Computed values

We ran r2SCAN on orthorhombic Ga$_8$GeO$_{14}$ (Pmc2$_1$, orthorhombic) and found that its formation energy is -1.98 eV per atom.

When hexagonal AlZnGd (P6$_3$/mmc, hexagonal) is calculated with r2SCAN, the formation energy is -0.48 eV per atom.

We ran r2SCAN on tetragonal Zr$_3$MgN$_4$ (I4/mmm, tetragonal) and found that its formation energy is -1.80 eV per atom.

We ran HSE06 on monoclinic Ti$_3$PbO$_7$ (P2$_1$/m, monoclinic) and found that its formation energy is -2.84 eV per atom.

When monoclinic strontium dioxide (SrO$_2$) (P2$_1$/m, monoclinic) (without spin polarization) is calculated with r2SCAN, the formation energy is -2.09 eV per atom. Experimentally, SrO2 (tetragonal, I4/mmm) has a formation enthalpy of -2.189 eV/atom (298 K).

We ran r2SCAN+D4 on monoclinic TiTeSe (C2/m, monoclinic) and found that its formation energy is -1.07 eV per atom.

We ran r2SCAN on Gd2S3-type Sc2O3 (Pnma) and found that its formation energy is -3.69 eV per atom. Measurements on Sc2O3 (Ia-3) find a formation enthalpy of -1906.7 kJ/mol (298 K).

We ran HSE06 on orthorhombic BiAgBaSe$_3$ (Cmcm, orthorhombic) and found that its formation energy is -0.99 eV per atom.

When monoclinic Sr$_4$GeN$_4$ (C2/c, monoclinic) is calculated with r2SCAN+rVV10, the formation energy is -0.83 eV per atom.

When SrCaTi2O6 (Pmc21) is calculated with HSE06, the formation energy is -3.26 eV per atom.

When double perovskite barium yttrium niobate is calculated with r2SCANh, the formation energy is -3.41 eV per atom.

When O1-nickel(IV) oxide (P$\bar{3}$m1, trigonal) is calculated with r2SCAN+U+rVV10, the formation energy is -0.67 eV per atom.

We ran r2SCAN on tetragonal ZnPr$_2$Sb$_4$ (P$\bar{4}$m2, tetragonal) and found that its formation energy is -0.87 eV per atom.

We ran r2SCAN on Ti3GeO8 (Amm2) and found that its formation energy is -2.92 eV per atom.

When monoclinic SnHfO$_4$ (P2/c, monoclinic) is calculated with r2SCAN, the formation energy is -2.84 eV per atom.

When rhombohedral Nb$_2$TiC$_2$ (R$\bar{3}$m, rhombohedral) is calculated with r2SCAN, the formation energy is -0.77 eV per atom.